DFT-r2SCAN run on α-B (space group R-3m), (0001) surface, 12.5 Å film finished: theoretical VBM–CBM gap = 0.00 eV; vs lab value: bulk B (phase not stated): band gap 1.6 eV
DFT-r2SCAN run on (112̄0) AgIn surface (space group P6̄m2, No. 187), 4.9 Å thick film finished: N(E) within ~0.2 eV of E_F = 0.554 states/eV per atom